{"compound": "rock-salt PbS", "system": "initial structure: rock salt", "method": "LDA", "bulk modulus B0 [GPa]": 65, "experimental value": "bulk modulus = 52 GPa"}
{"compound": "L12 FeNi3", "space_group": "Pm-3m", "method": "GGA-PBEsol", "bulk modulus B0 [GPa]": 223}